DFT results

| crystal | space group | method | calculated Eg (direct) [eV] |
|---|---|---|---|
| Cr3Mg10S13 | R3 | HSE06 | 1.84 |